Computed values

r2SCAN+rVV10 run on SrAu2GeS4 [P-421c] finished: density = 6.18 g/cm³, cohesive energy = 4.05 eV/atom
r2SCAN meta-GGA run on CsSrBiO3 [P-3m1] finished: density = 6.26 g/cm³, energy above competing phases = -6 meV/atom, cohesive energy = 4.19 eV/atom
r2SCAN meta-GGA run on CdPt₂Y [Fm3̄m, #225] finished: density = 12.82 g/cm³, energy above competing phases = 52 meV/atom, cohesive energy = 5.03 eV/atom, states at Fermi level = 0.41 per eV per atom
DFT (PBEsol) run on TiSe₂O₆ [P2₁, #4] finished: density = 3.98 g/cm³
r2SCAN meta-GGA run on RuZrSi [P6̄2m, #189] finished: density = 7.68 g/cm³, energy above competing phases = 10 meV/atom, cohesive energy = 6.54 eV/atom, states at Fermi level = 0.43 per eV per atom
r2SCAN meta-GGA run on RbLaO2 [R-3m] finished: density = 5.34 g/cm³, energy above competing phases = -105 meV/atom
r2SCAN+rVV10 run on Pt₂BaP₂ [P4/mmm, #123] finished: density = 9.67 g/cm³, energy above competing phases = 176 meV/atom, cohesive energy = 5.17 eV/atom, states at Fermi level = 0.65 per eV per atom
DFT (PBEsol) run on HfNi4P2 [P42/mnm] finished: density = 9.57 g/cm³, states at Fermi level = 0.81 per eV per atom
DFT (PBEsol) run on ordered K₀.₅Na₀.₅NO₂ [P1̄, #2] finished: density = 2.05 g/cm³
r2SCAN meta-GGA run on Al₂Co₂MoGe₃ [P1̄, #2] finished: density = 7.11 g/cm³, energy above competing phases = 149 meV/atom, cohesive energy = 4.41 eV/atom, states at Fermi level = 0.28 per eV per atom
r2SCAN+U run on WLi₄O₅ [Cc, #9] finished: density = 5.54 g/cm³, energy above competing phases = 16 meV/atom
r2SCAN+rVV10 run on CsSiH₃ [P2₁/m, #11] finished: density = 2.67 g/cm³, energy above competing phases = 59 meV/atom, cohesive energy = 2.74 eV/atom
r2SCAN+rVV10 run on NaIO₃·H₂O [P1, #1] finished: density = 3.74 g/cm³, energy above competing phases = 38 meV/atom, cohesive energy = 3.33 eV/atom
r2SCAN+rVV10 run on Hf₂PbRaS₆ [R3, #146] finished: density = 6.69 g/cm³, energy above competing phases = 46 meV/atom, cohesive energy = 5.37 eV/atom
r2SCAN+rVV10 run on tungstyl chloride (WO₂Cl₂) [Fmm2, #42] finished: density = 4.62 g/cm³, energy above competing phases = -17 meV/atom, cohesive energy = 5.16 eV/atom; vs measured: WO2Cl2 (orthorhombic): density = 4.67 g/cm³ (298 K)
r2SCAN meta-GGA run on Lu3Pd2PtPb3 [P-62m] finished: density = 13.13 g/cm³, energy above competing phases = 35 meV/atom, cohesive energy = 4.69 eV/atom, states at Fermi level = 0.37 per eV per atom